Within RPBE on r²SCAN+rVV10 geometries, a shorted capacitor of monoclinic (P21/c) HfO2 (001) between O-ended IrO2(100) electrodes (8 cation planes thick, clamped to the polar phase's lattice, twofold axis a along the polar phase's long axis, rutile IrO2 strained to fit the film, abrupt single-domain model) (remark: the same calculation in HSE06 missed its lab check; the electrode is strained by up to 5.1%; an electrode reconstructed) is found to have an electron barrier (mean of both interfaces) of 2.42 eV and a hole barrier (mean of both interfaces) of 1.80 eV.

the gas-phase oxygen transfer IrH(PF3)3 + N2O → IrH(O)(PF3)3 + N2 was studied in r²SCAN-D4//ωB97X-D3(BJ) (remark: the same calculation in ωB97M-V missed its lab check on activation energies; strong spin-orbit coupling is left out; a far lower saddle may exist), where its activation enthalpy at 298 K (from separated reactants, singlet path) equals 132.9 kJ/mol.